With HSE06@PBE, we obtain for PbCdSe$_{2}$ (Cm, No. 8) a theoretical smallest direct gap of 1.424 eV.
With PET-OMat-S (machine-learned potential), we obtain for half-Heusler ScNiSb (F-43m) an incompressibility of 104 GPa.
Calculations on HfZr$_{2}$N$_{3}$ (P2$_{1}$/m, No. 11) with PBE yield an a of 5.613 Å, a unit-cell parameter b of 3.233 Å, a unit-cell parameter c of 7.930 Å, a calculated density of 9.300 g/cm^3, a nearest-neighbor distance averaged over all atoms of 2.265 Å and a β (conventional cell) of 90.04 degrees.
Calculations on rocksalt SiC with r2SCAN+D3(BJ) yield a density of states within about 0.2 eV of the Fermi energy of 0.102 states/eV per atom.
Calculations on ordered Hf$_{0.5}$Zr$_{0.5}$N (P4/mmm, No. 123) with r2SCAN yield a density of states within about 0.2 eV of the Fermi energy of 0.297 states/eV per atom, a mean carrier speed at the Fermi energy of 10.58 10⁵ m/s, a G$_{VRH}$ of 167.6 GPa, an E$_{VRH}$ of 418.2 GPa, an elastic modulus C$_{11}$ of 496.4 GPa and an elastic modulus C$_{12}$ of 224.7 GPa.
Calculations on VCrSe$_{2}$ (C2/m, No. 12) (+2.4% uniaxial strain along [010]) with PBE yield a density of states within about 0.4 eV of the Fermi energy of 0.608 states/eV per atom, a highest spin moment of any atom of 3.422 μB, an energy relative to the unstrained structure of 2.580 meV per atom and an axial stress under uniaxial loading (tensile positive) of 2.129 GPa.
Calculations on NbS (P-6m2) with PBEsol yield a density of states within about 0.2 eV of the Fermi energy of 0.595 states/eV per atom, a mean carrier speed at the Fermi energy of 5.865 10⁵ m/s, a G$_{VRH}$ of 108.5 GPa, an E$_{VRH}$ of 275.6 GPa, an elastic modulus C$_{11}$ of 304.4 GPa and an elastic modulus C$_{12}$ of 123.6 GPa.
Calculations on Sn2GeSiO8 (P2/m) (+4.5% biaxial strain in the (001) plane) with MACE-MPA-0 (machine-learned potential) yield a volume of 11.1 A^3/atom.